Task: estimate the DFT-HSE06 result for ScIr2Ge (I4/mmm).
Answer: density of states within about 0.4 eV of the Fermi energy 0.184 states/eV per atom

Q: What does DFT-r2SCAN give for Fe6RuIr (P-3m1) (2 + 2 superlattice)?
A: The density of states within about 0.4 eV of the Fermi energy is 1.192 states/eV per atom.